Simulation summary

compound; symmetry; system; lab value; functional; ΔEf [eV atom⁻¹]
TlTaS3; Cmc2_1, no. 36; spin-unpolarized; -; r²SCAN; -0.92
Sr3N2; Immm, no. 71; -; Sr3N2 (phase not stated): formation enthalpy = -391.2 kJ/mol (298 K); r²SCAN; -0.59
Li11Sr2N5; Cmmm, no. 65; -; -; r²SCAN; -0.51
Tl2CaF4; Pbam, no. 55; -; -; r²SCAN; -2.85
NdSeCl; Pnma, no. 62; -; -; GGA-PBE; -2.06
NaVWO6; P312; -; -; r²SCAN; -2.31
PbPdF6; R-3, no. 148; -; -; r²SCAN; -1.94
KBCl4; Ama2; -; -; GGA-PBE; -1.37